Calculated properties

Fe3Ir4 (#139)
functional: r²SCAN
remark: the magnetic order is undecided
highest magnetic moment on any atom: 3.16 μB
magnetic polarization J: 0.35 T
magnitude of the spin polarisation of the Fermi-level density of states: 8 %
energy by which FM order is favored over the best competing order: 0.0 meV per magnetic atom

ZrRhSn (#190)
functional: r²SCAN
density: 9.12 g/cm^3
decomposition energy (negative if stable): -32 meV/atom
atomisation energy per atom: 5.64 eV/atom
total density of states (TDOS) at E_F: 0.40 per eV per atom

antiperovskite Ca3SbN
functional: HSE06
calculated minimum vertical gap between the valence and conduction bands: 1.10 eV

CaCo2Si2 (#139)
functional: r2SCAN, at 300 K with vibrations
phonon-corrected volume V at 300 K from the r2SCAN meta-GGA: 14.94 Å³/atom

NH4CaCl3 (Pmc21)
functional: HSE06
calculated VBM–CBM gap: 6.44 eV

ZrMn6Ge6 (#191)
functional: r²SCAN
modulus of rigidity (G): 103 GPa
Young's modulus of elasticity: 250 GPa

Y12Co6Te (#204)
functional: r²SCAN
calculated VBM–CBM gap: 0.00 eV

TaNiP (#62)
functional: r²SCAN
enthalpy of formation: -0.81 eV/atom